Calculated properties

According to scalar-relativistic PBE0, a two-atom system of uncharged N and Sb in free space (lowest potential curve found, separated-atom asymptote set to zero) (remark: not checked against measurements) has an interaction energy at a separation of 0.15 Å of 11632.6 eV, an interaction energy at a separation of 0.2 Å of 6752.1 eV, an interaction energy at a separation of 0.25 Å of 4184.3 eV, an interaction energy at a separation of 0.3 Å of 2746.0 eV, an interaction energy at a separation of 0.35 Å of 1902.9 eV and an interaction energy at a separation of 0.4 Å of 1375.2 eV.